Simulation summary

Task: estimate the r2SCAN+rVV10 result for the (210) surface of Hg₄MgS₅ [No. 82].
Answer: surface energy per unit area 0.45 J/m²

Q: What does DFT-r2SCAN give for the (131) surface of RuCoMn₆ [No. 65]?
A: The surface energy per unit area is 2.21 J/m².

Task: estimate the DFT-r2SCAN result for the (111̄) surface of BaTe₃O₇ [No. 14].
Answer: surface energy per unit area 0.42 J/m²

Task: estimate the DFT-r2SCAN result for the (011̄2) surface of ZrSc₄O [No. 166].
Answer: surface energy per unit area 1.36 J/m²

Q: What does DFT-r2SCAN give for the (111) surface of GaNi₆Si [No. 123]?
A: The surface energy per unit area is 2.21 J/m².

Task: estimate the DFT-r2SCAN result for the (041) surface of Au₃Mg₅Ba [No. 63].
Answer: surface energy per unit area 0.76 J/m²

Q: What does r2SCAN+rVV10 give for the (061) surface of NbTaB [No. 63]?
A: The surface energy per unit area is 3.54 J/m².

Q: What does DFT-r2SCAN give for the (112) surface of HgMgGe₂P₄ [No. 82] (remark: may be polar)?
A: The surface energy per unit area is 0.80 J/m².

Q: What does r2SCAN+U give for the (001) surface of ScCrO3 [Pnma]?
A: The surface energy per unit area is 1.94 J/m².

Task: estimate the r2SCAN+rVV10 result for the (0001) surface of YTlS₂ [No. 166].
Answer: surface energy per unit area 0.32 J/m²

Task: estimate the DFT-r2SCAN result for the (0001) surface of Ga₃ZnTi₅ [No. 193].
Answer: surface energy per unit area 1.90 J/m²

Task: estimate the DFT-r2SCAN result for the (110) surface of Cu3Au-type Ir₃Ti.
Answer: surface energy per unit area 3.01 J/m²

Q: What does DFT-r2SCAN give for the (311) surface of InCu₄Ca [No. 216]?
A: The surface energy per unit area is 1.22 J/m².

Task: estimate the r2SCAN+rVV10 result for the (041) surface of CaSrF₄ [No. 36] (alternate slab termination) (remark: may be polar).
Answer: surface energy per unit area 0.72 J/m²

Q: What does DFT-r2SCAN give for the (001) surface of Mg₂GeSiN₄ [No. 7]?
A: The surface energy per unit area is 2.02 J/m².

Q: What does DFT-r2SCAN give for the (123̄2) surface of GaFe₄Mn [No. 156]?
A: The surface energy per unit area is 2.09 J/m².

Q: What does r2SCAN+U give for the (101̄4) surface of VTiO₃ [No. 161]?
A: The surface energy per unit area is 1.65 J/m².

Q: What does r2SCAN+rVV10 give for the (110) surface of As₁₆S₁₇ [No. 1]?
A: The surface energy per unit area is 0.15 J/m².

Q: What does DFT-r2SCAN give for the (10-10) surface of TlAs [P63mc]?
A: The surface energy per unit area is 0.30 J/m².

Task: estimate the DFT-r2SCAN result for the (111) surface of Ga₂Mn [No. 123].
Answer: surface energy per unit area 1.31 J/m²

Task: estimate the r2SCAN+U result for the (110) surface of Mo₂FeAgO₈ [No. 13].
Answer: surface energy per unit area 0.52 J/m²

Q: What does DFT-r2SCAN give for the (001) surface of Si₂BP [No. 115]?
A: The surface energy per unit area is 1.49 J/m².

Q: What does DFT-r2SCAN give for the (101̄4) surface of ilmenite cadmium titanium oxide [No. 148]?
A: The surface energy per unit area is 0.92 J/m².

Task: estimate the DFT-r2SCAN result for the (110) surface of ZnHgMg₂Se₄ [No. 121].
Answer: surface energy per unit area 0.41 J/m²

Q: What does r2SCAN+D4 give for the (111) surface of Cu₂SiSe₃ [No. 9] (remark: may be polar)?
A: The surface energy per unit area is 0.57 J/m².

Q: What does DFT-r2SCAN give for the (011̄8) surface of W₂Zn₂SrBa₃O₁₂ [No. 160]?
A: The surface energy per unit area is 1.01 J/m².

Q: What does DFT-r2SCAN give for the (001) surface of Th₂N₂Te [No. 139] (remark: may be polar)?
A: The surface energy per unit area is 1.57 J/m².

Q: What does DFT-r2SCAN give for the (105) surface of Sc₅AsS₄ [No. 71]?
A: The surface energy per unit area is 0.64 J/m².

Q: What does DFT-r2SCAN give for the (10-10) surface of ScAlCO [P63mc] (remark: may be polar)?
A: The surface energy per unit area is 2.95 J/m².

Q: What does r2SCAN+rVV10 give for the (021) surface of Ge₂TeS₂ [No. 9] (remark: perhaps lowered by a distortion)?
A: The surface energy per unit area is 0.22 J/m².

Q: What does r2SCAN+rVV10 give for the (110) surface of sodium aurate [No. 63]?
A: The surface energy per unit area is 0.37 J/m².

Task: estimate the DFT-r2SCAN result for the (21̄1̄2) surface of FeMn₄Ge₃ [No. 162].
Answer: surface energy per unit area 1.27 J/m²